Calculated properties

| Crystal | Symmetry | Method | Result |
|---|---|---|---|
| Ca2O6WY | P21/c | r2SCAN+U | average on-site plus induced spin moment μ_s per W 1 μ_B |
| CaMgIn6 | P-6m2 | r²SCAN | average Bader charge of Ca 1.29 e; average Bader charge of Mg 1.41 e; average Bader charge of In -0.45 e |